| Compound | Case | Method | Remark | Gibbs free energy change for the reaction at 25 °C [kJ/mol] |
|---|---|---|---|---|
| reaction H3PO4 + SiF2(OH)(CH2SiH3) → SiH3(CH3) + SiF2(OH)(OP(O)(OH)2) in water | 1 molar in pure water, molecules treated as undissociated, explicit solvent omitted | PBE0-D3(BJ)/SMD//B3LYP-D4 | checked against only a few measurements | -62.4 |
| transformation of HOCl plus Si(OH)2(SiH3)2 into HCl plus Si(OH)2(SiH3)(OSiH3) under aqueous conditions | 1 molar in pure water, molecules treated as undissociated, explicit solvent omitted | r²SCAN-D4/SMD//B3LYP-D4 | checked against only a few measurements | -453.2 |
| aqueous reaction NH2OH + H16Si10 (SMILES [SiH2]1[SiH]2[SiH2][SiH]3[SiH2][SiH]1[SiH2][SiH]([SiH2]2)[SiH2]3) → H17NOSi10 (SMILES NO[Si]12[SiH2][SiH]3[SiH2][SiH]([SiH2][SiH]([SiH2]3)[SiH2]1)[SiH2]2) + H2 | 1 molar in pure water, molecules treated as undissociated, explicit solvent omitted | DLPNO-CCSD(T)/CBS//B3LYP-D4 plus ωB97M-V/SMD solvation | checked against only a few measurements | -29.0 |
| aqueous reaction NH2OH + H16OSi10 (SMILES O[SiH]1[SiH]2[SiH2][SiH]3[SiH2][SiH]([SiH2]2)[SiH2][SiH]1[SiH2]3) → H17NO2Si10 (SMILES NO[Si]1(O)[SiH]2[SiH2][SiH]3[SiH2][SiH]([SiH2]2)[SiH2][SiH]1[SiH2]3) + H2 | 1 molar in pure water, molecules treated as undissociated, explicit solvent omitted | ωB97M-V/C-PCM//B3LYP-D4 | checked against only a few measurements | -70.2 |